Task: estimate the rev-vdW-DF2 result for N₂H₄(ads) → NH₂NH(ads) + H(ads) on Mo(110) at a (CH₃)₃CN precoverage of 1.7 nm⁻² (1.75 nm² cell) (remark: this method missed its lab check on clean surfaces' barriers; the clean surface's cell may differ in width).
Answer: E_TS(covered) − E_TS(clean), both relative to the gas phase 0.03 eV

Task: estimate the optB88-vdW//rev-vdW-DF2 result for CH₃C(O)O* dissociation to CH₂C(O)O* + H* on O/Ir(111) with 9.7 O atoms/nm² (1.03 nm² cell) (remark: the same calculation in rev-vdW-DF2 missed its lab check on clean surfaces' barriers; the barrier may be too high, as the path starts above the reactants' lowest state; the layer rearranges into a higher form than its reference, and a lower one may exist; the search may have missed a lower arrangement of the layer).
Answer: E_TS(covered) − E_TS(clean), both relative to the gas phase 1.34 eV

Task: estimate the optB88-vdW//rev-vdW-DF2 result for the reaction Ru(tmm)(CO)3* → Ru(CO)3* + tmm* on Ru(0001) precovered with 3.1 tmm per nm² (1.59 nm² cell, tmm: trimethylenemethane) (remark: the same calculation in rev-vdW-DF2 missed its lab check on clean surfaces' barriers; only an estimate, as no saddle converged; it binds differently on the clean surface; the clean surface's value is doubtful).
Answer: E_TS(covered) − E_TS(clean), both relative to the gas phase 4.83 eV

Task: estimate the RPBE//rev-vdW-DF2 result for the reaction Rh(cod)(Cp)* → Rh(cyclo[CH2CH2CHCHCH2CHCHCH])(Cp)* + H* on Rh(111) precovered with 10.2 H per nm² (1.57 nm² cell, cod: 1,5-cyclooctadiene).
Answer: E_TS(covered) − E_TS(clean), both relative to the gas phase 0.03 eV